DFT results

| formula | symmetry | system | method | result |
|---|---|---|---|---|
| AgAu6Zn2Al | P21, No. 4 | - | r²SCAN+rVV10 | volume per atom 16 Å³/atom |
| Co3AuO6 | P63/mmc, No. 194 | - | r²SCAN+U | theoretical density 6.82 g/cc; energy above the lowest-energy combination of other phases 251 meV/atom; total DOS at the Fermi energy 0.14 per eV per atom |
| ZrCoAs | F-43m, No. 216 | type: ZrBeSi | the RPA on a second structure type (on r²SCAN's orbitals) | ΔE_RPA (ZrBeSi-type phase − this phase) 117 meV/atom |
| Al2Sn3N4 | P3m1, No. 156 | - | r²SCAN+rVV10 | volume per atom 17 Å³/atom |